H interstitial close to the Ge(001)/Al2O3 interface, 6.8 Å into the Ge from interface 2, the lower (001) face of Ge against Al2O3, bonded to 2 Ge at charge +1, bonded to 1 Ge at charge -1, Fermi level at the VBM of Ge, against H2 molecules | r²SCAN (remark: one site in one model; not converged with the cell's size; not checked against measurements) | formation energy (q = 0): 1.54 eV
oxygen vacancy (V_O) close to the interface between amorphous ZrO2 and amorphous Al2O3, 1.8 Å into the amorphous ZrO2 from interface 1 | TASK (remark: one site in one model; shallow levels aren't counted; a lower structure may be missing) | most stable defect charge state with the Fermi energy at the amorphous ZrO2 valence-band edge: 2 e | stable charge state at the CBM of amorphous ZrO2: 0.00 e
a-In–Ga–Zn–O with cation ratio In:Ga:Zn = 2:3:1, O atom (bonded to 3 Ga; 2.80 Å from the defect) at an O vacancy with one H 2.9 Å away (charge -1; as H on metal; the missing O was bonded to 1 In and 2 Ga; the metals nearest to the vacant site are Ga at 1.4 Å, Ga at 1.6 Å, In at 2.2 Å, Ga at 2.8 Å and Ga at 3.5 Å) | LAK on r2SCAN geometries (remark: such values missed their lab check; a learned potential made the glass; metals trap two of the electrons, and in HSE06 such forms are almost never as stable as charge +1) | NQCC C_Q for ¹⁷O: 5.06 MHz
pristine (0001) facet of hexagonal-phase La2O3, Cl atom (in Cl4Si2; bonded to Si, and to La of the surface; one of 2 alike) of reacted Si2Cl6 (split into Cl4Si2 (on La and O) and 2 × Cl (on La)), coverage 0.83 per nm² | r2SCAN ΔSCF on r2SCAN+rVV10 geometries (remark: not checked against measurements; other products may be lower) | initial-state term of ΔEB(Cl 2p3/2) relative to Cl attached to Si in Si2Cl6 gas: -1.12 eV
reaction Ir(MeCp)* → Ir* + (MeCp)* on Ir(100) | optB88-vdW//rev-vdW-DF2 (remark: the same calculation in rev-vdW-DF2 missed its lab check) | activation energy from the adsorbed reactant: 1.47 eV
post-reactive complex for SiCl3CH3 + Al(CH3)3 → SiCl2(CH3)2 + Al(CH3)2Cl (ligand exchange, gas phase), singlet | PBE0-D3(BJ)//ωB97X-D3(BJ) (remark: not checked against measurements) | H_rel (298 K, separated reactants as zero): -132.6 kJ/mol
Si0.5Ge0.5(100) with an Si-OH and an Ge-H end to every dimer, on alternate sides of the row, etch step (*GeH)(*Si)2Si(OH) + H2O(g) → (*GeH)(*Si)Si(OH)2 + *SiH (H2O breaking the Si-Si back bond), at a site where one Si atom starts bonded to O at 1.66, Si at 2.35, Si at 2.37, Ge at 2.47 Å, 1.22 nm² cell | transition-state theory on ωB97M-V//r2SCAN+rVV10 (remark: r2SCAN+rVV10 missed its lab check on barriers; one random arrangement of the alloy) | log10 of the pseudo-first-order rate constant in s⁻¹ per free site, from the gas at 1 Torr and 25 °C: -16.8 | log10 of the pseudo-first-order rate constant in s⁻¹ per free site, from the gas at 1 Torr and 250 °C: -8.9 | log10 of the pseudo-first-order rate constant in s⁻¹ per free site, from the gas at 1 Torr and 600 °C: -4.6 | log10 of the surface reaction rate constant in s⁻¹ at 25 °C, from the adsorbed state: -16.0 | log10 of the surface reaction rate constant in s⁻¹ at 250 °C, from the adsorbed state: -4.1 | log10 of the surface reaction rate constant in s⁻¹ at 600 °C, from the adsorbed state: 2.2
pristine TiN(100) after an uptake of 2.8 F atoms nm⁻², recoil ejection of TiF from the surface, kick along the outward normal to the group TiF as a whole, which has 5 Ti-N bonds to the surface and whose Ti lies 1.82 Å below the highest atom, 0.71 nm² cell at 0 K | r2SCAN+rVV10 on r2SCAN geometries (remark: not checked against measurements) | energy to remove a neutral TiF fragment to infinity without any relaxation: 8.60 eV
fcc Al symmetric tilt Σ5 (310)/[001] GB with H solute, one solute atom per 1.01 nm² | GGA-PBEsol (remark: only its sign in r2SCAN was checked against measurements) | free-surface minus interface segregation energy per solute atom (Rice-Wang, negative = embrittling), with the most stable site on either fracture surface: -0.40 eV
Mo3Al (space group Pm-3n, #223), point defect Zn_Al, rich limits set by the pure elements or spontaneous vacancies, ignoring other compounds | PBEsol on r2SCAN geometries (remark: not checked against measurements) | Zn impurity formation energy in the Mo-rich limit, referenced to bulk Zn: -0.07 eV | Zn impurity formation energy in the Al-rich limit, referenced to bulk Zn: 0.89 eV
beta-gallium oxide, Hf_Ga-O_i complex, charge 0, spin 1/2, on the Ga site with 6 O at a mean 2.00 Å, about C1 symmetry, nucleus: Ga with 4 O at 1.83 to 1.89 Å, 2.37 Å from the atom with the most spin | HSE (remark: this charge is never the stable one; the isotropic part lacks core polarization) | A_iso(⁶⁹Ga): -42.4 MHz | anisotropic part (A∥ − a_iso)/2 of the ⁶⁹Ga hyperfine interaction: -1.17 MHz
amorphous In-Ga oxide (In:Ga = 1:5), O atom (bonded to 3 Ga at 1.87 to 1.99 Å), defect-free, quenched sample 7 | r2SCAN with semicore states (remark: such values missed their lab check; a learned potential made the glass) | NQCC C_Q for ¹⁷O: 3.30 MHz